Computed values

rutile-type PdF2 (space group P42/mnm, #136), (001) face, 6.9 Å thick layer by PBEsol -> average nearest-neighbour interatomic distance 2.023 Å, geometric slab thickness excluding atomic radii 4.986 Å, minimum interatomic distance 1.991 Å
InAs, (110)-oriented slab, approximately 13 Å thick, with Sb on the outermost As sites by PBEsol -> average nearest-neighbour interatomic distance 2.640 Å, thickness excluding van der Waals radii 11.82 Å, distance from a substituted site to the nearest host atom in the film 2.757 Å
B1 NbC, (001) face, 8.9 Å thick layer by PBEsol -> average nearest-neighbour interatomic distance 2.128 Å, geometric slab thickness excluding atomic radii 6.733 Å, minimum interatomic distance 2.038 Å
orthorhombic ordered ZnSe0.2Te0.8 (space group Imm2, #44), (100) face, 6.4 Å thick layer by PBEsol -> average nearest-neighbour interatomic distance 2.513 Å, geometric slab thickness excluding atomic radii 4.679 Å, minimum interatomic distance 2.385 Å
3C-GaP, (110) face, 5.8 Å thick layer by PBE -> average nearest-neighbour interatomic distance 2.361 Å, geometric slab thickness excluding atomic radii 4.311 Å, minimum interatomic distance 2.344 Å
hexagonal WN2 (space group P-6m2, #187), (11-20) face, 7.2 Å thick layer by r²SCAN -> average nearest-neighbour interatomic distance 1.592 Å, geometric slab thickness excluding atomic radii 5.725 Å, minimum interatomic distance 1.342 Å
hexagonal TiPdGe (space group P-62m, #189), (10-10) face, 13.2 Å thick layer by PBEsol -> average nearest-neighbour interatomic distance 2.534 Å, geometric slab thickness excluding atomic radii 11.82 Å, minimum interatomic distance 2.433 Å
monoclinic PtPd (space group C2/m, #12), (100) face, 18.2 Å thick layer by PBE -> average nearest-neighbour interatomic distance 2.768 Å, geometric slab thickness excluding atomic radii 16.03 Å, minimum interatomic distance 2.757 Å
orthorhombic ordered TaAs0.5P0.5 (space group Imm2, #44), (010) face, 5.1 Å thick layer by PBEsol -> average nearest-neighbour interatomic distance 2.509 Å, geometric slab thickness excluding atomic radii 3.383 Å, minimum interatomic distance 2.448 Å
orthorhombic WGeSi (space group Cmcm, #63), (110) face, 12.1 Å thick layer by PBE -> average nearest-neighbour interatomic distance 2.560 Å, geometric slab thickness excluding atomic radii 11.82 Å, minimum interatomic distance 2.434 Å
β-Sn3N4, (0001) face, 6.9 Å thick layer by PBEsol -> average nearest-neighbour interatomic distance 2.058 Å, geometric slab thickness excluding atomic radii 7.332 Å, minimum interatomic distance 2.041 Å
orthorhombic InAl2As3 (space group Imm2, #44), (010) face, 12.4 Å thick layer by PBE -> average nearest-neighbour interatomic distance 2.495 Å, geometric slab thickness excluding atomic radii 11.09 Å, minimum interatomic distance 2.446 Å
monoclinic Fe3Ni2 (space group C2/m, #12), (100) face, 5.8 Å thick layer by PBE -> average nearest-neighbour interatomic distance 2.368 Å, geometric slab thickness excluding atomic radii 4.400 Å, minimum interatomic distance 2.315 Å
bcc Fe (space group Im-3m, #229), (111) face, 10.6 Å thick layer by PBE -> average nearest-neighbour interatomic distance 2.399 Å, geometric slab thickness excluding atomic radii 9.629 Å, minimum interatomic distance 2.358 Å
Th2S3-type Ti2O3 (space group Pnma, #62), (001) face, 8.2 Å thick layer by PBE -> average nearest-neighbour interatomic distance 1.956 Å, geometric slab thickness excluding atomic radii 7.386 Å, minimum interatomic distance 1.846 Å
monoclinic W2MoS6 (space group Cm, #8), 2D form, thickness 1 layer by PBE+D3(BJ) -> average nearest-neighbour interatomic distance 2.406 Å, thickness excluding van der Waals radii 3.152 Å, unit-cell edge length a 3.157 Å, lattice constant b 16.40 Å
tetragonal ordered W0.6Mo0.4 (space group I4/mmm, #139), (110) face, 8.9 Å thick layer by PBEsol -> average nearest-neighbour interatomic distance 2.657 Å, geometric slab thickness excluding atomic radii 6.542 Å, minimum interatomic distance 2.651 Å
zinc-blende GaSb (space group F-43m), (110) surface, 8.6 Å film by PBEsol -> average nearest-neighbour interatomic distance 2.639 Å, geometric slab thickness excluding atomic radii 7.083 Å, minimum interatomic distance 2.627 Å
anti-CdCl2-type Cs2O (space group R-3m, #166), (11-20) face, 10.3 Å thick layer by r²SCAN -> average nearest-neighbour interatomic distance 2.710 Å, geometric slab thickness excluding atomic radii 8.697 Å, minimum interatomic distance 2.601 Å
Th2Cu (space group I4/mcm), (101) surface, 4.4 Å film by r²SCAN -> average nearest-neighbour interatomic distance 2.790 Å, geometric slab thickness excluding atomic radii 2.788 Å, minimum interatomic distance 2.611 Å
wurtzite AlAs (space group P63mc), (11-20) surface, 12.0 Å film by PBEsol -> average nearest-neighbour interatomic distance 2.435 Å, geometric slab thickness excluding atomic radii 10.44 Å, minimum interatomic distance 2.403 Å
rhombohedral RuNi (space group R-3m, #166), (10-10) face, 6.0 Å thick layer by PBEsol -> average nearest-neighbour interatomic distance 2.469 Å, geometric slab thickness excluding atomic radii 5.016 Å, minimum interatomic distance 2.406 Å
BeZnSTe (space group Cm), (010) surface, 3.9 Å film by PBEsol -> average nearest-neighbour interatomic distance 2.174 Å, geometric slab thickness excluding atomic radii 3.213 Å, minimum interatomic distance 2.000 Å
trigonal Al2AsBi (space group P3m1, #156), (11-20) face, 6.4 Å thick layer by PBEsol -> average nearest-neighbour interatomic distance 2.521 Å, geometric slab thickness excluding atomic radii 5.074 Å, minimum interatomic distance 2.432 Å
ZrSnSe2S2 (space group P2/m), sheet, 1 layer by PBE+D3(BJ) -> average nearest-neighbour interatomic distance 2.584 Å, thickness excluding van der Waals radii 3.140 Å, unit-cell edge length a 3.674 Å, lattice constant b 6.590 Å
tetragonal CoNiSi4 (space group P4/mmm, #123), (101) face, 6.2 Å thick layer by PBE -> average nearest-neighbour interatomic distance 2.295 Å, geometric slab thickness excluding atomic radii 4.488 Å, minimum interatomic distance 2.273 Å
trigonal B2PSb (space group P3m1, #156), (11-20) face, 5.2 Å thick layer by PBE -> average nearest-neighbour interatomic distance 1.987 Å, geometric slab thickness excluding atomic radii 4.046 Å, minimum interatomic distance 1.857 Å
orthorhombic ordered W0.5Mo0.5O3 (space group Pmc21, #26), 2D form, layer count 2 by rVV10 -> average nearest-neighbour interatomic distance 1.791 Å, thickness excluding van der Waals radii 13.57 Å, mean layer spacing 7.153 Å
CuPt-ordered Al0.5Ga0.5As, (11-20) face, 10.0 Å thick layer by PBEsol -> average nearest-neighbour interatomic distance 2.448 Å, geometric slab thickness excluding atomic radii 8.515 Å, minimum interatomic distance 2.424 Å
CrMnAs2, (010)-oriented slab, film thickness ~12 Å, plane indexed on the ordered lattice, Mo replacing the outermost Cr atoms by PBEsol -> average nearest-neighbour interatomic distance 2.367 Å, thickness excluding van der Waals radii 11.35 Å, distance from a substituted site to the nearest host atom in the film 2.362 Å
TaC, (110)-oriented slab, approximately 8 Å thick, with Nb on the outermost Ta sites by PBEsol -> average nearest-neighbour interatomic distance 2.139 Å, thickness excluding van der Waals radii 6.289 Å, distance from a substituted site to the nearest host atom in the film 2.085 Å
monoclinic WMo3SeTe7 (space group Pm, #6), 2D form, thickness 1 layer by PBE+D3(BJ) -> average nearest-neighbour interatomic distance 2.704 Å, thickness excluding van der Waals radii 10.65 Å, unit-cell edge length a 3.426 Å, lattice constant b 6.211 Å